We ran DFT-PBEsol on the band of the O-H stretch of OH bonded to Hf (the higher in wavenumber of 2 such; one mode per cell) at the reacting site after the step O-H* + O-Hf(OH)3* → (O)2Hf(OH)2* + H2O (earlier: HfCl4 binds at O-H and loses Cl as HCl, then H2O replaces the grafted group's Cl with OH, releasing HCl (three times)) on amorphous SiO2 with 4.1 OH/nm² (supercell cross-section 1.5 nm²) (remark: not checked against measurements; one small patch, and a learned potential made the glass; the product may have lower forms) and found that its per-cell infrared absorption intensity for light polarized normal to the surface is 200 km/mol.